With HSE06 on r²SCAN geometries, we obtain for an O atom (bonded to 1 In, 1 Ga and 2 Zn at 1.90 to 2.15 Å) in InGaZnO<sub>4</sub> (amorphous, quench rate = 270 K/ps) (quenched, defect-free, sample ID 6) (remark: such values missed their lab check; a learned potential made the glass) a C_Q(¹⁷O) of 4.36 MHz.